{"compound": "glassy (SiO2)0.89(Al2O3)0.047(SrO)0.063", "method": "r2SCAN+rVV10", "remark": "a learned potential made the glass", "constant-volume specific heat (harmonic approximation, 500 K) [J/(g K)]": 0.919, "constant-volume specific heat (harmonic approximation, 600 K) [J/(g K)]": 0.978}